Computed values

Ag₄O₅Te (P1̄), -1% biaxial strain in the (010) plane by revPBE+D3(BJ) (remark: doubtful: the gap is so narrow that the bands may be crossed or inverted) → calculated band gap 0.10 eV
GeHfO₈SiZr (I4̄), +2.25% uniaxial strain along [100] by HSE06@PBE → calculated band gap 5.94 eV